First-principles data

Within r²SCAN, MgCrON (P4/mmm, No. 123) is found to have a states at the Fermi level per eV per atom of its element (Cr 3d) of 0.38, a states at the Fermi level per eV per atom of its element (O 2p) of 0.043 and a states at the Fermi level per eV per atom of its element (N 2p) of 0.37. Within r²SCAN, spinel zinc thiochromite (Fd-3m, No. 227) is found to have a mean spins with what they induce (Cr) of 3 μB. Within r2SCAN+rVV10, BaRh2Bi2 (I4/mmm, No. 139) is found to have a volume of 26.1 Å³/atom. Ba8IrIn2 (C2/m, No. 12) was studied in r²SCAN, where its plasma frequency equals 1.42 eV, its rms Fermi velocity equals 2.03 ×10⁵ m/s, its resistivity times mean free path equals 55.1 ×10⁻¹⁶ Ω m², its lowest plasma frequency equals 1.03 eV, its highest plasma frequency equals 1.72 eV and its resistivity times mean free path along best axis equals 38.9 ×10⁻¹⁶ Ω m². Within r²SCAN, UNiAl (P-62m, No. 189) is found to have a nearest neighbours (Ni–Al) of 2.53 Å and a nearest neighbours (U–Ni) of 2.83 Å. La6SiAs2S3 (C2/m) was studied in r2SCAN+rVV10, where its elastic constant (C44) equals 73.8 GPa, its elastic constant (C55) equals 35.4 GPa, its elastic constant (C66) equals 33.0 GPa, its elastic constant (C15) equals 20.3 GPa, its elastic constant (C25) equals -9.3 GPa and its elastic constant (C35) equals -6.1 GPa. Zr5C4N (Immm, No. 71) was studied in r²SCAN, where its interband ε2 (0.5 eV) equals 16, its interband ε2 (0.75 eV) equals 7.8, its interband ε2 (1 eV) equals 9.4, its interband ε2 (1.25 eV) equals 9.5, its interband ε2 (1.5 eV) equals 9.5 and its interband ε2 (2 eV) equals 11. Ca2MnIr4Si3 (P-4m2) was studied in r²SCAN, where its largest spin moment within a sphere equals 3.52 μB. LiTlSeO4 (P63, No. 173) was studied in r²SCAN, where its mean Bader charge (Li) equals 0.91 e, its mean Bader charge (Tl) equals 0.84 e, its mean Bader charge (Se) equals 2.99 e and its mean Bader charge (O) equals -1.19 e. Within r²SCAN, ScAgSb2 (P4/nmm, No. 129) is found to have an electrons per atom (filled shells, Sc 3d) of 1.9, a band centre from the Fermi level (filled shells, Sc 3d) of -1.97 eV, an electrons per atom (filled shells, Ag 4d) of 9.8, a band centre from the Fermi level (filled shells, Ag 4d) of -4.92 eV, an electrons per atom (filled shells, Sb 5s) of 1.7 and a band centre from the Fermi level (filled shells, Sb 5s) of -9.46 eV. gold(III) phosphate (C2/c, No. 15) was studied in r²SCAN, where its electron mass (along c) equals 3.8 m_e, its electron mass (along b) equals 4.3 m_e and its electron mass (normal to the bc plane) equals 9.2 m_e. Within r2SCAN+rVV10, SrCdBi2 (I4/mmm) is found to have a colour CIELAB (L*) of 73, a colour CIELAB (a*) of 0.00, a colour CIELAB (b*) of -11 and a colour CIELAB (C*) of 11. Sr2MgIn3Ga4 (P-4m2, No. 115) was studied in r²SCAN, where its permittivity at 633 nm (ε1) equals 3.9 and its permittivity at 633 nm (ε2) equals 29. Within r²SCAN, CaRuIr2Ga4 (R-3m, No. 166) is found to have a colour CIELAB (L*) of 76, a colour CIELAB (a*) of -1, a colour CIELAB (b*) of 1 and a colour CIELAB (C*) of 1. Within r2SCAN+rVV10, RbLi2PaBr8 (C2/m, No. 12) is found to have a volume of 37.0 Å³/atom. Within r²SCAN, YSc2Se4 (Cmcm, No. 63) is found to have a formation energy of -2.01 eV/atom.